Compound, Space group, Method, Result, observed
TlNiO3, Pnma, r2SCAN, largest atom-resolved magnetic moment 0.97 Bohr magnetons; volume magnetization μ0M 0.22 T; magnitude of the spin polarisation of the Fermi-level density of states 100 %; ferromagnetic stabilization energy relative to the lowest competing magnetic order 15 meV per magnetic atom, -
Ni₃Ti₂ZrAs, "Pmm2, No. 25", "PET-OMat, harmonic, on a structure that the potential relaxed and DFT didn't", "MLIP-predicted lowest ω_opt(Γ) (< 0 if imaginary) 66 1/cm; MLIP highest zone-center phonon frequency without the non-analytical correction 330 1/cm; minimum phonon frequency over cell-doubling q-points with a machine-learned interatomic potential (negative values denote imaginary frequencies) 30 1/cm; MLIP minimum phonon frequency ω_min (negative if imaginary, otherwise 0) 0 1/cm; MLIP maximum phonon frequency 330 1/cm; ⟨ωph⟩ (ML potential) 185 1/cm", -
Fe₃MnF₁₂, "C2/c, No. 15", r²SCAN+U, formation enthalpy -2.66 eV atom⁻¹, -
Ti₂Mg₆O₉, "C2/m, No. 12", r²SCAN+U, atomic volume 9.8 Å^3/atom, -
Cr3B2, P4/mbm, r2SCAN, atomic volume 8.9 Å^3/atom, -
AlScO₃, "P6₃cm, No. 185", r²SCAN+U, ρ_calc 3.89 g/cm³, "AlScO3 (perovskite, Pnma): density 4.28 g/cm³"
Pd2AuGaO5, P2/m, r2SCAN, net spin moment 0.00 μB/atom, -
MgScSbO5, P21/c, r²SCAN+rVV10, net spin moment 0.00 μB/atom, -